{"compound": "ordered Hf₀.₇₅Zr₀.₂₅N", "space_group": "P6₃/mmc, hexagonal", "method": "isotropic Eliashberg theory in r²SCAN", "isotropic Eliashberg T_c (r2SCAN) [K]": 4.1}
{"compound": "LiY₂Sn₆", "space_group": "Cmmm, orthorhombic", "method": "r²SCAN", "V/N [Å³ per atom]": 24.9}